crystal; space group; case; functional; remark; result
CaPd2Sn; R-3m; +4.5% uniaxial strain along [1-100]; r2SCAN meta-GGA; -; "near-Fermi-level density of states (DOS, window half-width ≈ 0.2 eV) 0.477 states/eV per atom; Fermi velocity averaged over the Fermi surface 7.326 10⁵ m/s; σ (uniaxial, tension positive) 4.213 GPa"
NbRu3; P63/mmc; on the lattice of VRu3; r2SCAN+SOC; -; near-Fermi-level density of states (DOS, window half-width ≈ 0.2 eV) 1.150 states/eV per atom
TiPdAu2; Pmmn, No. 59; -; DFT-LDA; -; near-Fermi-level density of states (DOS, window half-width ≈ 0.2 eV) 0.633 states/eV per atom
MoIr2Zn; P4/mmm; -; vdW-DF-cx; -; "near-Fermi-level density of states (DOS, window half-width ≈ 0.2 eV) 0.512 states/eV per atom; Fermi velocity averaged over the Fermi surface 6.347 10⁵ m/s"
PtAu3; Pmmm, No. 47; -; LDA (VWN); -; "near-Fermi-level density of states (DOS, window half-width ≈ 0.2 eV) 0.385 states/eV per atom; Fermi velocity averaged over the Fermi surface 7.430 10⁵ m/s"
ScLaRu2Sn2; P4mm, No. 99; -; HSE06 hybrid DFT; -; near-Fermi-level density of states (DOS, window half-width ≈ 0.2 eV) 0.427 states/eV per atom
infinite-layer LaNiO2; -; -1% biaxial strain in the (100) plane; DFT (PBEsol); -; "near-Fermi-level density of states (DOS, window half-width ≈ 0.2 eV) 0.317 states/eV per atom; Fermi velocity averaged over the Fermi surface 4.859 10⁵ m/s; highest spin moment of any atom 0.000 Bohr magnetons; ΔE vs. the undeformed cell 2.380 meV per atom; average in-plane normal stress (+ tensile, − compressive) -3.080 GPa"
Mg4LaAg; P4/mmm, No. 123; -; r2SCAN-L; doubtful; near-Fermi-level density of states (DOS, window half-width ≈ 0.2 eV) 0.555 states/eV per atom
Y3AlN; Pm-3m; +1.6% biaxial strain in the (111) plane; HSE06 hybrid DFT; -; "near-Fermi-level density of states (DOS, window half-width ≈ 0.2 eV) 0.363 states/eV per atom; ΔE vs. the undeformed cell 7.148 meV per atom; average in-plane normal stress (+ tensile, − compressive) 3.226 GPa"
LaIn2Al2; I4/mmm, No. 139; -; DFT-LDA; -; near-Fermi-level density of states (DOS, window half-width ≈ 0.2 eV) 0.534 states/eV per atom
MoIrGe; F-43m, No. 216; on the lattice of TiIrGe; HSE06 hybrid DFT; -; "near-Fermi-level density of states (DOS, window half-width ≈ 0.2 eV) 0.717 states/eV per atom; Fermi velocity averaged over the Fermi surface 3.931 10⁵ m/s"
ordered Mo0.5W0.5Ge2; Cmmm, No. 65; at 6 GPa; WC; -; near-Fermi-level density of states (DOS, window half-width ≈ 0.2 eV) 0.249 states/eV per atom
NbNi6Ge; P-6m2, No. 187; -; vdW-DF-cx; -; near-Fermi-level density of states (DOS, window half-width ≈ 0.2 eV) 0.459 states/eV per atom
Sc2Al; I4/mmm, No. 139; -; DFT-LDA; -; "near-Fermi-level density of states (DOS, window half-width ≈ 0.2 eV) 0.929 states/eV per atom; Fermi velocity averaged over the Fermi surface 2.546 10⁵ m/s"
La2PtCu; Amm2, No. 38; -3.6% biaxial strain in the (100) plane; DFT-LDA; -; "near-Fermi-level density of states (DOS, window half-width ≈ 0.2 eV) 0.903 states/eV per atom; Fermi velocity averaged over the Fermi surface 3.914 10⁵ m/s"
Ti2S2SeTe; P3m1; -; optB88-vdW; -; "near-Fermi-level density of states (DOS, window half-width ≈ 0.2 eV) 0.430 states/eV per atom; isotropic shear modulus μ (Hill approximation) 23.29 GPa; VRH-averaged elastic modulus E 57.95 GPa; second-order elastic constant C11 113.1 GPa; second-order elastic constant C12 28.59 GPa; second-order elastic constant C13 13.26 GPa"
Y2HfNbSi2; P-4m2, No. 115; -; optB88-vdW; -; near-Fermi-level density of states (DOS, window half-width ≈ 0.2 eV) 0.883 states/eV per atom
LaZnSi; I-4m2, No. 119; -; r2SCAN meta-GGA; -; "near-Fermi-level density of states (DOS, window half-width ≈ 0.2 eV) 0.576 states/eV per atom; free-carrier plasma energy averaged over all directions 2.946 eV; ħω_p,ab 2.813 eV; c-axis unscreened plasma energy 3.194 eV; directionally averaged resistivity–mean free path product 20.78 10⁻¹⁶ Ω m²; basal-plane ρλ 23.11 10⁻¹⁶ Ω m²"
TaPt2Ag; I4/mmm, No. 139; on the lattice of HfPt2Ag; LDA (VWN); -; "near-Fermi-level density of states (DOS, window half-width ≈ 0.2 eV) 0.617 states/eV per atom; Fermi velocity averaged over the Fermi surface 2.572 10⁵ m/s"
Hf3MoC4; Cmmm; -; r2SCAN meta-GGA; -; near-Fermi-level density of states (DOS, window half-width ≈ 0.2 eV) 0.363 states/eV per atom
HfRuCuSi2; I-4m2; +0.75% biaxial strain in the (001) plane; optB86b-vdW; -; near-Fermi-level density of states (DOS, window half-width ≈ 0.2 eV) 0.644 states/eV per atom
AgMnO2; C2/m; +2% biaxial strain in the (100) plane, other dimensions held; TPSS; not the ground state; "near-Fermi-level density of states (DOS, window half-width ≈ 0.2 eV) 0.062 states/eV per atom; spin polarisation near the Fermi level 77.79 %; highest spin moment of any atom 3.625 Bohr magnetons"
YNi3Cu2; P6/mmm, No. 191; -0.75% biaxial strain in the (0001) plane; HSE12s+SOC; -; "near-Fermi-level density of states (DOS, window half-width ≈ 0.2 eV) 0.377 states/eV per atom; ΔE vs. the undeformed cell 1.157 meV per atom; average in-plane normal stress (+ tensile, − compressive) -1.697 GPa"
IrRhZnAl; F-43m; -0.8% biaxial strain in the (110) plane; DFT (PBEsol); -; "near-Fermi-level density of states (DOS, window half-width ≈ 0.2 eV) 0.250 states/eV per atom; Fermi velocity averaged over the Fermi surface 9.094 10⁵ m/s; ΔE vs. the undeformed cell 2.307 meV per atom; average in-plane normal stress (+ tensile, − compressive) -3.569 GPa"
ZrMoN; P4/nmm, No. 129; +1% uniaxial strain along [110]; r2SCAN meta-GGA; -; "near-Fermi-level density of states (DOS, window half-width ≈ 0.2 eV) 0.398 states/eV per atom; free-carrier plasma energy averaged over all directions 5.015 eV; directionally averaged resistivity–mean free path product 12.44 10⁻¹⁶ Ω m²; ΔE vs. the undeformed cell 1.607 meV per atom; σ (uniaxial, tension positive) 4.014 GPa"
Au5Sn; R32; +1.5% uniaxial strain along [0001]; PBEsol+D3(BJ); -; near-Fermi-level density of states (DOS, window half-width ≈ 0.2 eV) 0.272 states/eV per atom
BeSnGe2P4; I-4; -; MS0; -; near-Fermi-level density of states (DOS, window half-width ≈ 0.2 eV) 0.469 states/eV per atom
ZrPt3B; Pm-3m, No. 221; -; DFT-LDA; -; near-Fermi-level density of states (DOS, window half-width ≈ 0.2 eV) 0.878 states/eV per atom
NbTa2Mo; Fm-3m, No. 225; on the lattice of NbW2Mo; r2SCAN-L; -; "near-Fermi-level density of states (DOS, window half-width ≈ 0.2 eV) 1.053 states/eV per atom; Fermi velocity averaged over the Fermi surface 6.074 10⁵ m/s"
NaPt3B; P6/mmm, No. 191; -; r2SCAN meta-GGA; -; near-Fermi-level density of states (DOS, window half-width ≈ 0.2 eV) 0.281 states/eV per atom
Nb2Ga; P-62m, No. 189; on the lattice of Nb2Si; DFT-LDA; -; near-Fermi-level density of states (DOS, window half-width ≈ 0.2 eV) 0.657 states/eV per atom
CdZrZn2; P4/mmm, No. 123; on the lattice of MgZrZn2; HSE06 hybrid DFT; -; "near-Fermi-level density of states (DOS, window half-width ≈ 0.2 eV) 0.340 states/eV per atom; Fermi velocity averaged over the Fermi surface 7.027 10⁵ m/s"